crystal & symmetry & system & method & result \\
\hline
BaOsCoO6 & P312 & neutral Co interstitial, 27-atom cell & HISS & calculated largest energy gap near the Fermi level 2.576 eV; calculated HOMO-LUMO gap 2.576 eV; total spin moment m$_s$ of the cell 0.000 μB; maximum local spin moment 0.030 μB \\
tetragonal calcium dichloride & - & (101) surface, 6.9 Å thick layer & r2SCAN+D3(BJ) & electron affinity (EA) 1.85 eV \\
CaLa$_2$Pd$_2$ & P4/mbm, no. 127 & Ca$_{\mathrm{i}}^{0}$, 30-atom supercell, referenced to the pure elements & r2SCAN meta-GGA & defect formation energy 2.43 eV \\
CrMo5Ge2 & P-4m2 & - & TPSS & mean density of states in a window of roughly ±0.4 eV centred on E$_F$ 0.573 states/eV per atom \\